Calculated properties

Task: estimate the HSE06 on r²SCAN geometries result for an H atom (neighbours Ga at 1.61 Å (which has 3 O), In at 2.07 Å (4 O); nearest O at 2.46 and 2.53 Å) at an O vacancy holding one H (charge 0; as H on metal; the missing O was bonded to 2 In and 2 Ga; nearest metals In at 1.8 Å, Ga at 2.1 Å, In at 2.5 Å, Ga at 2.9 Å and In at 3.0 Å) in amorphous InGaO_x (In/Ga = 2/1) (remark: a learned potential made the glass; it may ionize in a larger cell; this form is never the stable one in HSE06).
Answer: s-orbital spin population in the atom's PAW sphere 0.026 electrons

Task: estimate the LAK on r²SCAN geometries result for an In atom (neighbours O at 2.09, 2.19, 2.21, 2.32, 2.34 and 2.37 Å; nearest metal Ga at 3.02 Å; 4.75 Å from the defect) at an O vacancy holding one H (charge 0; as H on metal; the missing O was bonded to 2 In, 1 Ga and 1 Zn; nearest metals In at 1.9 Å, In at 2.5 Å, Zn at 2.6 Å, Ga at 2.9 Å and Zn at 3.4 Å) in low-density a-InGaZnO₄ model with ρ = 4.75 g·cm⁻³ (remark: a learned potential made the glass; it may ionize in a larger cell; this form is never the stable one in HSE06).
Answer: s-orbital spin population in the atom's PAW sphere 0.006 electrons, p-projected spin density integrated over the atomic PAW sphere 0.000 electrons and on-site d spin population (PAW sphere) -0.001 electrons

Q: What does LAK on r²SCAN geometries give for an In atom (neighbours O at 2.14, 2.16, 2.19, 2.24 and 2.46 Å; H at 1.87 Å; nearest metal Zn at 2.97 Å; 1.87 Å from the defect) at an O vacancy holding one H (charge 0; as H on metal; the missing O was bonded to 3 In and 1 Zn; nearest metals Zn at 1.9 Å, In at 2.0 Å, In at 2.3 Å, In at 2.6 Å and Zn at 3.7 Å) in amorphous In-Ga-Zn-O (In:Ga:Zn = 1:1:2) (remark: a learned potential made the glass; it may ionize in a larger cell; this form is never the stable one in HSE06)?
A: The s-orbital spin population in the atom's PAW sphere is 0.038 electrons, the p-projected spin density integrated over the atomic PAW sphere is 0.031 electrons and the on-site d spin population (PAW sphere) is 0.004 electrons.

Q: What does HSE06 on r²SCAN geometries give for an H atom (neighbours In at 1.82 Å (which has 6 O), In at 2.24 Å (4 O), In at 2.26 Å (5 O); nearest O at 2.27 and 2.41 Å) at an O vacancy with one H 2.3 Å away (charge 0; as H on metal; the missing O was bonded to 3 In; the metals nearest to the vacant site are In at 1.9 Å, In at 2.1 Å, In at 2.2 Å, In at 2.9 Å and In at 3.3 Å) in amorphous InZnO_x (In/Zn = 5/1) (remark: a learned potential made the glass; it may ionize in a larger cell; this form is never the stable one in HSE06)?
A: The s-orbital spin population in the atom's PAW sphere is 0.019 electrons.

Task: estimate the HSE06 on r²SCAN geometries result for an H atom (no metal; nearest O at 2.08 and 2.44 Å) with the most spin in its sphere at interstitial H (charge 0; as unbonded H; nearest metals Zn at 2.4 Å, Ga at 2.6 Å, Ga at 2.7 Å, Ga at 2.7 Å and Ga at 2.8 Å) in amorphous GaZnO_x (Ga/Zn = 5/1) (remark: a learned potential made the glass; this form is never the stable one in HSE06).
Answer: s-orbital spin population in the atom's PAW sphere 0.334 electrons

Task: estimate the HSE06 on r²SCAN geometries result for a Ga atom (neighbours O at 1.81, 1.88, 1.92, 2.04 and 2.08 Å; nearest metal Ga at 2.88 Å; 4.88 Å from the defect) at an O vacancy (charge +1; the missing O was bonded to 2 Ga and 1 Zn; nearest metals Ga at 1.6 Å, Ga at 2.0 Å, Zn at 2.4 Å, Zn at 3.1 Å and Zn at 3.2 Å) in amorphous GaZnO_x (Ga/Zn = 1/1) (remark: a learned potential made the glass; this form is never the stable one in HSE06).
Answer: s-orbital spin population in the atom's PAW sphere 0.002 electrons, p-projected spin density integrated over the atomic PAW sphere 0.003 electrons and on-site d spin population (PAW sphere) 0.002 electrons

Task: estimate the LAK on r²SCAN geometries result for a Zn atom (neighbours O at 1.88, 1.89 and 1.91 Å; nearest metal Zn at 2.87 Å; 2.3 Å from the defect) at an O vacancy holding one H (charge 0; as H on metal; the missing O was bonded to 1 Ga and 2 Zn; nearest metals Ga at 1.9 Å, Zn at 2.0 Å, Zn at 2.3 Å, In at 2.8 Å and Zn at 3.5 Å) in amorphous In-Ga-Zn oxide (In:Ga:Zn = 1:1:4) (remark: a learned potential made the glass; it may ionize in a larger cell; this form is never the stable one in HSE06).
Answer: s-orbital spin population in the atom's PAW sphere 0.002 electrons, p-projected spin density integrated over the atomic PAW sphere 0.003 electrons and on-site d spin population (PAW sphere) 0.004 electrons

Q: What does r2SCAN meta-GGA give for a Zn atom (neighbours O at 1.87 and 1.88 Å; nearest metal Zn at 2.59 Å; 2.51 Å from the defect) at an O vacancy holding one H (charge 0; as H on metal; the missing O was bonded to 1 Ga and 3 Zn; nearest metals Ga at 2.0 Å, Zn at 2.0 Å, Zn at 2.5 Å, Zn at 2.5 Å and Zn at 2.8 Å) in amorphous GaZnO_x (Ga/Zn = 1/2) (remark: a learned potential made the glass; this form is never the stable one in HSE06)?
A: The s-orbital spin population in the atom's PAW sphere is 0.069 electrons, the p-projected spin density integrated over the atomic PAW sphere is 0.062 electrons and the on-site d spin population (PAW sphere) is 0.015 electrons.

Task: estimate the r2SCAN meta-GGA result for an H atom (neighbours Zn at 1.63 Å (which has 2 O), Zn at 1.69 Å (3 O); nearest O at 2.59 and 2.66 Å) at an O vacancy holding one H (charge 0; as H on metal; the missing O was bonded to 1 Ga and 3 Zn; nearest metals Zn at 1.6 Å, Ga at 1.8 Å, Zn at 2.2 Å, Zn at 2.7 Å and Zn at 3.5 Å) in amorphous In-Ga-Zn oxide (In:Ga:Zn = 1:3:6) (remark: a learned potential made the glass; this form is never the stable one in HSE06).
Answer: s-orbital spin population in the atom's PAW sphere 0.040 electrons

Q: What does r2SCAN meta-GGA give for an In atom (neighbours O at 2.09, 2.11, 2.15 and 2.21 Å; nearest metal In at 3.15 Å; 2.01 Å from the defect) with the most spin in its sphere at an O vacancy with one H 3.0 Å away (charge 0; as H on metal; the missing O was bonded to 2 In, 1 Ga and 1 Zn; the metals nearest to the vacant site are In at 2.0 Å, In at 2.1 Å, In at 2.5 Å, Zn at 2.6 Å and Ga at 3.2 Å) in amorphous In-Ga-Zn-O (In:Ga:Zn = 3:1:1) (remark: a learned potential made the glass; this form is never the stable one in HSE06)?
A: The s-orbital spin population in the atom's PAW sphere is 0.079 electrons, the p-projected spin density integrated over the atomic PAW sphere is 0.063 electrons and the on-site d spin population (PAW sphere) is 0.009 electrons.

Q: What does r2SCAN meta-GGA give for an O atom (neighbours In at 2.06 Å (which has 6 O), In at 2.09 Å (4 O), In at 2.12 Å (6 O); 3.33 Å from the defect) at an O vacancy with one H 4.0 Å away (charge 0; as H on metal; the missing O was bonded to 2 In and 2 Ga; the metals nearest to the vacant site are In at 1.7 Å, Zn at 1.8 Å, Ga at 2.2 Å, Ga at 3.2 Å and Ga at 3.6 Å) in amorphous In-Ga-Zn oxide (In:Ga:Zn = 2:3:1) (remark: a learned potential made the glass; it may ionize in a larger cell; this form is never the stable one in HSE06)?
A: The s-orbital spin population in the atom's PAW sphere is 0.006 electrons and the p-projected spin density integrated over the atomic PAW sphere is 0.051 electrons.